Calculations on the gas-phase reaction BF3(C4H8O) → BF3 + C4H8O (thf: tetrahydrofuran) with CCSD(T)//ωB97X-D3(BJ) (remark: not checked against measurements) yield a BDE(0 K) of 0.74 eV.

With CCSD(T)//ωB97X-D3(BJ), we obtain for the gas-phase dissociation BPhCl2 → BCl2 + Ph (remark: not checked against measurements) a BDE(0 K) of 5.12 eV.

With CCSD(T)//ωB97X-D3(BJ), we obtain for gas-phase loss of pyridine from AlCl3(py) (py: pyridine) (remark: not checked against measurements) a BDE(0 K) of 1.77 eV.

With PBE0-D3(BJ)//ωB97X-D3(BJ), we obtain for the gas-phase dissociation W(CO)4(NCMe) → W(CO)3(NCMe) + CO (NCMe: acetonitrile) (remark: not checked against measurements) a BDE(0 K) of 1.99 eV.

Calculations on the gas-phase dissociation SiCl2(OSiMe3) → SiCl(OSiMe3) + Cl with CCSD(T)//ωB97X-D3(BJ) (remark: not checked against measurements) yield a BDE(0 K) of 2.73 eV.

With r2SCAN-D4//ωB97X-D3(BJ), we obtain for the gas-phase dissociation SbH(NEtMe)2 → SbH(NEtMe) + NEtMe (remark: not checked against measurements) a BDE(0 K) of 1.85 eV.

With r2SCAN-D4//ωB97X-D3(BJ), we obtain for the gas-phase dissociation Hf(CF3)(NMe2)3 → Hf(CF3)(NMe2)2 + NMe2 (remark: not checked against measurements) a BDE(0 K) of 4.06 eV.

With PBE0-D3(BJ)//ωB97X-D3(BJ), we obtain for the gas-phase dissociation Ti(OMe)4(SMe2) → Ti(OMe)3(SMe2) + OCH3 (remark: not checked against measurements) a BDE(0 K) of 3.75 eV.

Calculations on the gas-phase dissociation Hf(NH2)3(NMe2) → Hf(NH2)2(NMe2) + NH2 with CCSD(T)//ωB97X-D3(BJ) (remark: not checked against measurements) yield a BDE(0 K) of 4.54 eV.

With CCSD(T)//ωB97X-D3(BJ), we obtain for the gas-phase dissociation Ni(allyl)2 → Ni(allyl) + allyl (remark: not checked against measurements; a large triples correction) a BDE(0 K) of 3.87 eV.

Calculations on the dissociation of WI6 into WI5 and I in the gas phase with CCSD(T)//ωB97X-D3(BJ) (remark: not checked against measurements; some of this molecule's thresholds have a large triples correction; the neutral has a lower form) yield a BDE(0 K) of 0.54 eV.

With PBE0-D3(BJ)//ωB97X-D3(BJ), we obtain for the gas-phase dissociation ScCl2(NEt2) → ScCl(NEt2) + Cl (remark: not checked against measurements) a BDE(0 K) of 5.25 eV.